Computed values

Calculations on a neutral Sn antisite on the Ge site (site 1 of 2) in orthorhombic HfSnGe$_2$O$_8$ (Imm2) (calculated in a cell of 36 atoms) with HSE12s+SOC yield a calculated widest gap near the Fermi level of 4.109 eV and a calculated gap between filled and empty levels of 4.109 eV.
Calculations on orthorhombic La$_3$Ag$_2$ (Fmmm) with MACE-MPA-0 (machine-learned potential) yield a bulk modulus of 36 GPa.
Calculations on a 2D form of tetragonal Hf$_2$SiAsTe$_2$ (P$\bar{4}$m2) (2-layer stack) with DFT-LDA yield a work function of 4.64 eV.
Calculations on substitutional As on the Nb site in δ′-NbN (1 out of 24) with GGA-PBEsol yield a density of states within about 0.4 eV of the Fermi level of 0.227 states/eV per atom.
With PET-OMat-S (machine-learned potential), we obtain for MnFe4Ni15 (P4/mmm) an elastic constant C44 of 133.8 GPa and a Poisson's ratio (Hill average) of 0.260.
With PET-MAD-S 1.6 (machine-learned potential), we obtain for substitutional Ge on the Bi site (8-fold site) in tetragonal CuHf$_2$Bi$_3$ (P$\bar{4}$m2) (1 out of 12) a substitution energy of -0.02 eV.
With HSE12s, we obtain for substitutional Au on the Zn site in monoclinic LaZnC (C2/m) (1 out of 8) a density of states within about 0.4 eV of the Fermi level of 0.595 states/eV per atom.
With r²SCAN, we obtain for tetragonal CaCo$_4$Sn$_6$ (I$\bar{4}$2m) a density of states within about 0.4 eV of the Fermi level of 0.439 states/eV per atom.